DFT results

Formula & Symmetry & Functional & Result \\
\hline
CaMg$_2$P$_2$O$_8$ & P-3 & r²SCAN+SOC & valence spin splitting 0.00 meV; valence spin splitting coefficient α 0.00 eV Å; conduction spin splitting 0.00 meV; conduction spin splitting coefficient α 0.00 eV Å \\
AcLa$_2$O$_4$Br & P4/mmm & r²SCAN+SOC & valence spin splitting 0.00 meV; valence spin splitting coefficient α 0.00 eV Å; conduction spin splitting 0.00 meV; conduction spin splitting coefficient α 0.00 eV Å \\
Sr5V2N6 & C2/c & r²SCAN+SOC & valence spin splitting 0.00 meV; valence spin splitting coefficient α 0.00 eV Å; conduction spin splitting 0.00 meV; conduction spin splitting coefficient α 0.00 eV Å \\
TiInCu$_3$Te$_4$ & P2$_1$/m & r²SCAN+SOC & valence spin splitting 0.00 meV; valence spin splitting coefficient α 0.00 eV Å; conduction spin splitting 0.00 meV; conduction spin splitting coefficient α 0.00 eV Å \\
Na2LiAs & P63/mmc & r²SCAN+SOC & valence spin splitting 0.00 meV; valence spin splitting coefficient α 0.00 eV Å; conduction spin splitting 0.00 meV; conduction spin splitting coefficient α 0.00 eV Å \\
vanadium(V) chloride & P-1 & r²SCAN+SOC & valence spin splitting 0.00 meV; valence spin splitting coefficient α 0.00 eV Å; conduction spin splitting 0.00 meV; conduction spin splitting coefficient α 0.00 eV Å \\
Li$_2$MoO$_6$Te & P2$_1$/c & r²SCAN+SOC & valence spin splitting 0.00 meV; valence spin splitting coefficient α 0.00 eV Å; conduction spin splitting 0.00 meV; conduction spin splitting coefficient α 0.00 eV Å \\
ZrY$_2$Cs$_2$S$_6$ & C2/m & r²SCAN+SOC & valence spin splitting 0.00 meV; valence spin splitting coefficient α 0.00 eV Å; conduction spin splitting 0.00 meV; conduction spin splitting coefficient α 0.00 eV Å \\
CrLi$_9$N$_5$ & P-1 & r²SCAN+SOC & valence spin splitting 0.00 meV; valence spin splitting coefficient α 0.00 eV Å; conduction spin splitting 0.00 meV; conduction spin splitting coefficient α 0.00 eV Å \\
ordered SrTe$_{0.75}$Se$_{0.25}$ & P2/c & r²SCAN+SOC & valence spin splitting 0.00 meV; valence spin splitting coefficient α 0.00 eV Å; conduction spin splitting 0.00 meV; conduction spin splitting coefficient α 0.00 eV Å \\
C$_8$H$_6$N$_2$O$_3$ & P2$_1$/c & r²SCAN+SOC & valence spin splitting 0.00 meV; valence spin splitting coefficient α 0.00 eV Å; conduction spin splitting 0.00 meV; conduction spin splitting coefficient α 0.00 eV Å \\
AuAgK$_2$F$_6$ & I4/mmm & r²SCAN+SOC & valence spin splitting 0.00 meV; valence spin splitting coefficient α 0.00 eV Å; conduction spin splitting 0.00 meV; conduction spin splitting coefficient α 0.00 eV Å \\
C24H20N2O10 & P1 & r²SCAN+SOC & valence spin splitting 0.00 meV; conduction spin splitting 0.00 meV \\
FrLi3S2 & C2/m & r²SCAN+SOC & valence spin splitting 0.00 meV; valence spin splitting coefficient α 0.00 eV Å; conduction spin splitting 0.00 meV; conduction spin splitting coefficient α 0.00 eV Å \\
Nb$_2$ScK$_3$O$_8$ & P-3m1 & r²SCAN+SOC & valence spin splitting 0.00 meV; valence spin splitting coefficient α 0.00 eV Å; conduction spin splitting 0.00 meV; conduction spin splitting coefficient α 0.00 eV Å \\
BaSO4 & I41/amd & r²SCAN+SOC & valence spin splitting 0.00 meV; valence spin splitting coefficient α 0.00 eV Å; conduction spin splitting 0.00 meV; conduction spin splitting coefficient α 0.00 eV Å \\
LiBSe$_2$ & I-42d & r²SCAN+SOC & valence spin splitting 11 meV; valence spin splitting coefficient α 0.31 eV Å; conduction spin splitting 0.00 meV \\
LaRb$_2$CsF$_6$ & C2/m & r²SCAN+SOC & valence spin splitting 0.00 meV; valence spin splitting coefficient α 0.00 eV Å; conduction spin splitting 0.00 meV; conduction spin splitting coefficient α 0.00 eV Å \\
CuAu3Te2 & R-3m & r²SCAN+SOC & valence spin splitting 0.00 meV; valence spin splitting coefficient α 0.00 eV Å; conduction spin splitting 0.00 meV; conduction spin splitting coefficient α 0.00 eV Å \\
YbH$_6$S$_4$O$_{16}$ & P-1 & r²SCAN+SOC & valence spin splitting 0.00 meV; valence spin splitting coefficient α 0.00 eV Å; conduction spin splitting 0.00 meV; conduction spin splitting coefficient α 0.00 eV Å \\
Rh$_4$MgCu$_2$S$_8$ & R-3m & r²SCAN+SOC & valence spin splitting 0.00 meV; valence spin splitting coefficient α 0.00 eV Å; conduction spin splitting 0.00 meV; conduction spin splitting coefficient α 0.00 eV Å \\
ScTlK$_2$F$_6$ & R-3 & r²SCAN+SOC & valence spin splitting 0.00 meV; valence spin splitting coefficient α 0.00 eV Å; conduction spin splitting 0.00 meV; conduction spin splitting coefficient α 0.00 eV Å \\
RbBa2PaO5 & Immm & r²SCAN+SOC & valence spin splitting 0.00 meV; valence spin splitting coefficient α 0.00 eV Å; conduction spin splitting 0.00 meV; conduction spin splitting coefficient α 0.00 eV Å \\
C16H10CdN6S2 & P-1 & r²SCAN+SOC & valence spin splitting 0.00 meV; valence spin splitting coefficient α 0.00 eV Å; conduction spin splitting 0.00 meV; conduction spin splitting coefficient α 0.00 eV Å \\